Ga₂Al₂N₂PAs (Cm) by r2SCAN meta-GGA → heat of formation -0.55 eV/atom
AlAu₄Mg₃ (I4/mmm) by r2SCAN meta-GGA → heat of formation -0.56 eV/atom
GeSi7 (R-3m) by DFT (PBEsol) → heat of formation 0.01 eV/atom
NiCaPH (P6₃mc) by DFT (PBEsol) → heat of formation -0.64 eV/atom
IrCo₃TaNb (R3m) by DFT (PBEsol) → heat of formation -0.29 eV/atom
SnBa₄Cl₁₀ (I4/m) by BLYP (remark: doubtful: it includes the strain energy of another functional's geometry) → heat of formation -2.52 eV/atom
Ni₂LaMgSb₂ (P-3m1) by WC → heat of formation -0.59 eV/atom
In₆Sr₄O₁₂S (I-43m) by SCAN+rVV10 → heat of formation -2.07 eV/atom
PdHf₂S₆ (P-1) by SevenNet-0+D3(BJ) (machine-learned potential) (remark: doubtful: it relaxed to a cell whose proportions differ from the given one's by over 8%) → heat of formation -1.18 eV/atom
Pd₈MoV (P4/m) by r2SCAN meta-GGA → heat of formation -0.15 eV/atom
LiSmAu2P2 (P-3m1) by PET-OMat-S (machine-learned potential) → heat of formation -0.77 eV/atom
Zn₂SiS₄ (I-42d) by DFT (PBEsol) → heat of formation -0.66 eV/atom
Cd3SbCl3 (Pm) by r2SCAN meta-GGA → heat of formation -0.86 eV/atom
Cu2TlAlSe4 (Aem2) by r2SCAN meta-GGA → heat of formation -0.49 eV/atom
Pd₆MnNb (P4/mmm) by r2SCAN meta-GGA → heat of formation -0.46 eV/atom
Cd2Ge2PBi2As (P1), P1 order with 50% unlike pairs by DFT (PBEsol) → heat of formation 0.09 eV/atom